{"compound": "Ir(acac)3(s)", "system": "molecular crystal, space group P21/c, Z = 4 in the primitive cell, hypothetical structure based on the Cr analogue", "method": "rev-vdW-DF2", "remark": "this method missed its lab check on differences between like compounds", "vibrational zero-point energy of the vapour relative to the solid [kJ mol⁻¹]": -6.6}
{"compound": "In-Ga-Zn oxide (amorphous, 5:1:3 metal atomic ratio)", "system": "O atom (bonded to 3 In and 1 Zn; 3.64 Å from the defect) at interstitial H (charge -1; as a hydroxyl; nearest metals Zn at 2.4 Å, In at 2.5 Å, In at 2.6 Å, In at 2.9 Å and In at 3.1 Å)", "method": "LAK on r²SCAN geometries", "remark": "such values missed their lab check; a learned potential made the glass; it may ionize in a larger cell; metals trap two of the electrons, and in HSE06 such forms are almost never as stable as charge +1; includes a lasting rearrangement of the glass; the sign means little, as η is near 1", "C_Q (e²qQ/h) of ¹⁷O [MHz]": -1.97}
{"compound": "OH adsorbed on hydroxylated wurtzite ZnO(10-10), with 3.0 terminal OH, 3.0 bridging OH and 3.0 H2O per nm²", "system": "coverage 0.75 per nm², intact", "method": "r²SCAN+rVV10", "remark": "the gap nearly closes, so it's sensitive to the cell and method; at best metastable, as a reacted form is lower in r2SCAN+rVV10", "surface distortion energy [eV]": 0.74, "adsorbate contribution to the deformation energy [eV]": 0.01, "E_int between the deformed adsorbate and surface [eV]": -1.64, "nonlocal dispersion contribution to the adsorption energy [eV]": -0.13, "change in zero-point vibrational energy on adsorption [eV]": 0.13, "highest harmonic wavenumber of the adsorbate [cm⁻¹]": 3782}
{"compound": "Cu(111) with 4.6 Cl per nm² on its terrace", "system": "etch step *CuCl + *Cl → CuCl2(g) (the Cu is an adatom, and takes Cl from the terrace), 0.88 nm² cell", "method": "RPBE//r²SCAN+rVV10", "remark": "not checked against measurements; its electronic state is in doubt; the open-shell product is less sure", "highest overall barrier between any state and a later state, with the desorption step counted [eV]": 1.78}